Calculated properties

[rev-vdW-DF2] PbSiCSn (R3m): formation energy = 0.45 eV atom⁻¹
[LAK] Sn₂GeSi (P3m1, #156): formation energy = 0.13 eV atom⁻¹
[r²SCAN] NiTaSi (F-43m, #216): formation energy = -0.36 eV atom⁻¹
[DFT-LDA] YAlO3 (R-3c) (remark: doubtful: it includes the strain energy of another functional's geometry): formation energy = -3.70 eV atom⁻¹; vs expt.: YAlO3 (perovskite, Pnma): formation enthalpy = -1813.4 kJ/mol (298 K)
[GGA-PBEsol] Nb₂TaC₃ (Cm, #8): formation energy = -0.55 eV atom⁻¹
[GGA-PBEsol] Cu₂VYSi₄ (P4mm, #99): formation energy = -0.40 eV atom⁻¹
[GGA-PBEsol] AuSr₂P (Cmcm, #63): formation energy = -0.78 eV atom⁻¹
[r²SCAN] TaNa₂AsO₆ (R-3, #148): formation energy = -2.21 eV atom⁻¹
[GGA-PBEsol] VNbC₂ (R3m, #160): formation energy = 0.10 eV atom⁻¹
[r²SCAN+D3(BJ)] Ga₂TeSe (P3m1, #156) (remark: doubtful: it includes the strain energy of another functional's geometry): formation energy = -0.51 eV atom⁻¹
[GGA-PBE] CeB₃C₃ (R3m, #160) (remark: doubtful: it includes the strain energy of another functional's geometry): formation energy = -0.13 eV atom⁻¹
[GGA-PBE] MnCrTe₂ (Pmma, #51), initial space group: Pmma: formation energy = -0.07 eV atom⁻¹
[MACE-MPA-0+D3(BJ) (machine-learned potential)] HfSi2O6 (C2): formation energy = -3.14 eV atom⁻¹
[GGA-PBEsol] Pb₂TeS (R-3m, #166): formation energy = -0.44 eV atom⁻¹
[r²SCAN+D3(BJ)] Ti₅S₇Se₃ (P3m1, #156) (remark: doubtful: it includes the strain energy of another functional's geometry): formation energy = -1.49 eV atom⁻¹
[LAK] SiGe₇ (P3m1, #156): formation energy = 0.03 eV atom⁻¹